* 4.9 nm⁻² single-silanol α-cristobalite SiO2(101) modified by 0.6 nm⁻² HF, recoil ejection of F from the surface, kick along the outward normal to the F atom, which has 1 F-Si bond to the surface and lies 1.62 Å below the highest atom, 1.63 nm² cell at 0 K, one trajectory after a recoil of 8.628 eV: r2SCAN molecular dynamics F restoring force (t = 63.34 fs) 0.60 eV/Å, F restoring force (t = 76.84 fs) 0.37 eV/Å, F restoring force (t = 91.84 fs) 0.24 eV/Å, F restoring force (t = 106.84 fs) 0.15 eV/Å, F restoring force (t = 123.34 fs) 0.12 eV/Å